DFT results

DFT-PBE gives CdO [F-43m] (remark: doubtful) an aggregate compressional wave velocity VP of 4.290 km s⁻¹, a transverse sound velocity vt of the polycrystalline aggregate of 1.677 km s⁻¹ and an elastic Debye temperature θD of 220.5 K. Experiment gives CdO (NaCl structure, Fm-3m) a Debye temperature of 255 K (diffraction, neutral-atom scattering factors, X-ray Debye-Waller factors).